First-principles data

## trigonal InGa<sub>3</sub>Al<sub>2</sub>P<sub>6</sub> (P3m1, no. 156)
DFT-PBE results
C13: 33.81 GPa
C33: 163.7 GPa
C44: 35.95 GPa
Voigt-Reuss-Hill Poisson ratio ν<sub>VRH</sub>: 0.253
Vickers hardness predicted by an empirical model: 6.666 GPa

## rhombohedral ScGeBiTe<sub>4</sub> (R3m, no. 160)
rev-vdW-DF2 results
C13: 22.42 GPa
C33: 54.23 GPa
C44: 25.14 GPa
Voigt-Reuss-Hill Poisson ratio ν<sub>VRH</sub>: 0.241

## rhombohedral InAlO<sub>3</sub> (R3c, no. 161)
DFT-PBEsol results
C13: 95.99 GPa
C33: 255.5 GPa
C44: 93.91 GPa

## trigonal HfWC (P3m1, no. 156)
DFT-PBEsol results
C13: 143.8 GPa
C33: 476.2 GPa
C44: 105.0 GPa

## SnSi4C5 (R3m)
GFN1-xTB (tight binding) results
C13: 81.31 GPa
C33: 421.2 GPa
C44: 92.91 GPa

## trigonal Hf<sub>2</sub>ZrS<sub>3</sub>Se<sub>3</sub> (P3m1, no. 156)
PBE+D3(BJ) results
C13: 8.98 GPa
C33: 45.55 GPa
C44: 13.07 GPa
Voigt-Reuss-Hill Poisson ratio ν<sub>VRH</sub>: 0.212

## hexagonal MoSeTe (P6<sub>3</sub>mc, no. 186)
rVV10 results
C13: 14.86 GPa
C33: 54.92 GPa
C44: 15.39 GPa
Voigt-Reuss-Hill Poisson ratio ν<sub>VRH</sub>: 0.237